{"formula": "tetragonal ZrGeTe", "sg": "#129", "case": "(100) surface plane, 3.9 Å slab", "xc": "HSE06", "work function [eV]": 4.48}
{"formula": "ZrTiW2N2", "sg": "Amm2", "case": "(010) surface, 7.0 Å film", "xc": "PBE", "remark": "doubtful: the cell's symmetry or starting geometry may have kept it from a lower structure", "work function [eV]": 4.38}
{"formula": "rhombohedral La2CoNi", "sg": "#160", "case": "(11-20) surface plane, 8.1 Å slab", "xc": "PBE", "remark": "doubtful: the cell's symmetry or starting geometry may have kept it from a lower structure", "work function [eV]": 2.87}
{"formula": "rock-salt indium monophosphide", "sg": "#225", "case": "(001) surface plane, 5.5 Å slab", "xc": "PBE", "work function [eV]": 5.03, "lab value": "InP (zincblende, F-43m): work function 4.65 eV"}
{"formula": "monoclinic NiAl5", "sg": "#12", "case": "(100) surface plane, 20.0 Å slab", "xc": "PBE", "work function [eV]": 4.09}
{"formula": "tetragonal NbCoNiSi2", "sg": "#119", "case": "(100) surface plane, 3.6 Å slab", "xc": "PBE", "work function [eV]": 4.54}
{"formula": "monoclinic NbWSi4", "sg": "#12", "case": "(100) surface plane, 12.0 Å slab", "xc": "LDA", "work function [eV]": 4.43}
{"formula": "B1 hafnium(III) nitride", "case": "(001) surface plane, 4.5 Å slab", "xc": "PBE", "work function [eV]": 2.65, "lab value": "HfN (Fm-3m): work function 3.7 eV"}
{"formula": "orthorhombic ordered W0.5Mo0.5", "sg": "#65", "case": "(010) surface plane, 4.4 Å slab", "xc": "PBEsol", "work function [eV]": 4.55}
{"formula": "TaNiSi2", "sg": "Pmn21", "case": "(100) surface, 4.1 Å film", "xc": "PBEsol", "work function [eV]": 4.34}
{"formula": "β-tin-type InSb", "sg": "I-4m2", "case": "(100) surface, 14.5 Å film", "xc": "PBEsol", "work function [eV]": 4.34, "lab value": "InSb (zinc blende, F-43m): work function 4.77 eV"}
{"formula": "orthorhombic HfTiN", "sg": "#31", "case": "(100) surface plane, 7.8 Å slab", "xc": "LDA", "work function [eV]": 2.90}
{"formula": "rock-salt CdS", "sg": "Fm-3m", "case": "(110) surface, 9.5 Å film", "xc": "r2SCAN", "work function [eV]": 5.01, "lab value": "CdS (wurtzite, P63mc): work function 4.4 eV (n-type)"}
{"formula": "rhombohedral Y2CoAgBi2", "sg": "#160", "case": "(11-20) surface plane, 7.0 Å slab", "xc": "PBEsol", "work function [eV]": 3.81}
{"formula": "orthorhombic PdNiGeSi", "sg": "#31", "case": "(100) surface plane, 5.2 Å slab", "xc": "LDA", "work function [eV]": 4.63}
{"formula": "trigonal MoGaSi", "sg": "#153", "case": "(0001) surface plane, 13.2 Å slab", "xc": "PBE", "work function [eV]": 4.11}
{"formula": "tetragonal RhPb2", "sg": "#140", "case": "(101) surface plane, 8.9 Å slab", "xc": "PBE", "work function [eV]": 3.99}
{"formula": "chromium(IV) oxide", "case": "(001)-oriented slab, roughly 7 Å in thickness, outermost O sites occupied by Se", "xc": "PBEsol", "work function [eV]": 4.69}
{"formula": "copper", "case": "(001)-oriented slab, ≈14-Å-thick layer", "xc": "PBEsol", "work function [eV]": 4.66}
{"formula": "orthorhombic ordered Zr0.5Ti0.5Si", "sg": "#31", "case": "(100) surface plane, 9.2 Å slab", "xc": "PBEsol", "work function [eV]": 3.74}
{"formula": "ordered Sb2Se1.5Te1.5", "case": "P_Se (site 3 of 3) in a sheet, 1 in every 6 substituted", "xc": "PBE", "remark": "doubtful", "work function [eV]": 5.02}
{"formula": "NbWTi2O8", "sg": "Immm", "case": "(001) surface, 10.2 Å film", "xc": "PBEsol", "work function [eV]": 4.28}
{"formula": "orthorhombic TiMoCo2Si2", "sg": "#31", "case": "(100) surface plane, 7.2 Å slab", "xc": "revPBE", "work function [eV]": 4.14}
{"formula": "hexagonal WAl5", "sg": "#182", "case": "(10-10) surface plane, 4.2 Å slab", "xc": "revPBE", "work function [eV]": 4.15}